crystal, symmetry, system, theory, remark, result
amorphous InGaZnO₄ (a-InGaZnO₄), -, "O atom (bonded to 1 In and 2 Ga; 2.70 Å from the defect) at an O vacancy holding two H (charge 0; as two H on metals; the missing O was bonded to 1 In, 1 Ga and 1 Zn; nearest metals Ga at 1.9 Å, Zn at 2.3 Å, In at 2.5 Å, Ga at 2.8 Å and Ga at 3.1 Å)", HSE06 on r²SCAN geometries, such values missed their lab check; a learned potential made the glass; includes a lasting rearrangement of the glass, quadrupole coupling C_Q of ¹⁷O 5.36 MHz
the reaction CH2C(O)CHC(O)O* → CH2C(O)CHCO* + O* on Cu(111), -, -, RPBE//rev-vdW-DF2, -, activation barrier from the adsorbed reactant 0.91 eV
Ta, #229, "freestanding 0.75-nm-diameter nanowire oriented along the [111] direction, 7 atoms per repeat, 300 K, current along the wire", PBEsol + non-self-consistent spin-orbit coupling on rescaled r²SCAN geometries, not checked against measurements; functionals differ widely on its moments, ballistic conductance 8.73 G₀; ballistic conductance per cross-sectional area 1.55 ×10¹⁵ S/m²; ratio to the bulk's ballistic conductance per area 0.856; ratio to the bulk's conductivity (at the same constant relaxation time) 0.515
SiO2 on Si3N4, -, N atom (bonded to 3 Si at 1.70 to 1.71 Å; 3.3 Å from the defect's centre; 5.6 Å into the amorphous Si3N4 from the interface) at a Si dangling bond (backed by three N) (charge -1; 6.9 Å into the amorphous Si3N4 from the interface) in a stack, HSE06 ΔSCF, atoms' shifts narrowly missed their lab check; one small model of the interface, core-level N 1s binding-energy shift (relative to the mean line inside the amorphous Si3N4 without the defect) -0.77 eV
GeSi₃, #115, "Zr incorporated on the Ge sublattice, an ordered alloy, with the pure elements as reservoirs", HSE06 hybrid DFT, a hybrid suits this metal reservoir poorly; not checked against measurements, formation energy with Fermi level in mid gap 2.31 eV; most stable charge with Fermi level in mid gap 0.00 e; formation energy with Fermi level at valence band top (charge 0) 2.31 eV
amorphous phase of In-Ga-Zn-O with 1:1:4 cation stoichiometry, -, "In atom (bonded to 6 O; 2.58 Å from the defect) at interstitial H (charge +1; as a hydroxyl; nearest metals Zn at 2.5 Å, Zn at 2.5 Å, In at 2.6 Å, Zn at 2.7 Å and In at 2.7 Å)", HSE06 on r²SCAN geometries, "such values missed their lab check, which had only other elements; a learned potential made the glass; includes a lasting rearrangement of the glass", quadrupole coupling C_Q of ¹¹⁵In 254 MHz
diamond cubic Si, Fd-3m, "Pt on Si's site, charge +1, 1 unpaired electron", HSE06 (partly with r²SCAN force constants) + T-matrix, "not checked against measurements; leaves out scattering by the defect's spin or reorientation; rough, as its electronic state depends on the k-points", resonant phonon-scattering frequency 1.6 THz
free-standing (010) slab of monoclinic (P21/c) HfO₂ with 6 cation layers, -, "at -3% biaxial strain, bare", r²SCAN+rVV10, not checked against measurements, "surface energy (mean of both faces, relative to the equally strained crystal) 1.8 J/m²; energy relative to the bulk monoclinic (P21/c) phase without strain 527.1 meV per cation; energy of the equally strained crystal that it was cut from relative to the bulk monoclinic (P21/c) phase without strain 54.0 meV per cation; magnitude of the difference between its faces' vacuum levels 0.00 eV"
Cl atom loss from gaseous InCl(NH₂)₂ to form In(NH₂)₂, -, -, CCSD(T)//ωB97X-D3(BJ), not checked against measurements, bond dissociation energy at 0 K 4.06 eV
pristine Pt(111), -, "HfCl4 adsorbed on a full inhibitor layer of trimethoxy(propyl)silane (bound by Si(nPr)(OMe)3 → SiC6H15O3* + ½ H2; 1.8 per nm²), 1.67 nm² cell", rev-vdW-DF2//r²SCAN+rVV10, not checked against measurements, molecular adsorption energy (negative if bound) -1.13 eV
WC, #187, "vacancy-mediated migration of Ag, on W's site, paired with a vacancy of W", HSE06 on r²SCAN geometries, not checked against measurements; a hybrid on so coarse a k-mesh is unreliable in a metal; activation energies built on it missed their lab check, migration barrier (within the (001) plane) 4.48 eV
bare Ru(0001) surface, -, "O atom (in MoO2; bonded to Mo, and to Ru of the surface) of the adsorbed product of the step MoO2Cl* → MoO2* + Cl* (earlier: MoO2Cl2 dissociates at its bond to Cl), coverage 0.99 per nm²", RPBE ΔSCF on r²SCAN+rVV10 geometries, not checked against measurements; the product may have lower forms, "core-level O 1s binding-energy shift (relative to O bonded to Mo in gaseous MoO2Cl2, after adding the adsorbate-free surface's work function) -3.87 eV"
reaction Al(EtCp)I2* → Al(EtCp)I* + I* on Al/Ir-terminated IrAl(110), -, -, harmonic transition-state theory on r²SCAN+rVV10//rev-vdW-DF2, "the same calculation in rev-vdW-DF2 missed its lab check on barriers; the barrier may be too low, as DFT didn't follow the whole path; the barrier may be far too high, as the path may not begin at the reactant's lowest pose", "log10 of the forward rate constant in s⁻¹ (200 °C) 6.9; log10 of the forward rate constant in s⁻¹ (300 °C) 8.0; log10 of the forward rate constant in s⁻¹ (400 °C) 8.8; log10 of the backward rate constant in s⁻¹ (300 °C, per site at unit coverages) 3.6; log10 of the reaction probability per collision from the gas (300 °C) 0.0"
gaseous Mg(thd)⁻, -, "singlet, anion of: (2,2,6,6-tetramethyl-3,5-heptanedionato)magnesium", B2GP-PLYP-D3(BJ)//ωB97X-D3(BJ), -, electronic energy of the triplet relative to the singlet 0.38 eV
α-cristobalite SiO2(101) with 4.9 single silanols per nm², -, "In atom (bonded to 3 Cl, and to O of the surface) of intact adsorbed InCl3, coverage 0.61 per nm²", PBEsol ΔSCF on r²SCAN+rVV10 geometries, not checked against measurements, core-level In 3d5/2 binding-energy shift (relative to In bonded to 3 Cl in gaseous InCl3) -1.46 eV
Ti₅Si₃, #193, substitutional Ti on the Si sublattice paired with a single Si vacancy, r²SCAN + transition-state theory with r²SCAN vibrations, this method missed its lab check on diffusion in compounds; uses lower magnetic states in which it wasn't relaxed, log10 of the defect's own diffusion coefficient in cm²/s at 300 °C (along c) -21.9